We ran GGA-PBEsol on Pd₂ZrSb in P6₃/mmc (lattice parameters set to ZrNi₂Sb values) and found that its C33 is 410.1 GPa, its C44 is 86.62 GPa, its Hill-averaged Poisson ratio is 0.385, its polycrystalline longitudinal sound velocity is 6.148 km s⁻¹, its speed of sound (shear waves, polycrystal) is 2.657 km s⁻¹ and its θD from the mean sound velocity is 358.4 K.
When PbHgNaSb in F4̄3m is calculated with LDA, the E_form is -0.18 eV/atom.